First-principles data

At the HSE06 at r2SCAN's lattice level, F on C's site next to a vacancy of Si in 4H-SiC (space group P63mc) (4H polytype, charge 0, C1 but nearly Cs symmetry, atom: the defect's F, with 3 Si as neighbours) shows an Einstein frequency along the stiffest axis (all other atoms fixed) of 303 cm^-1.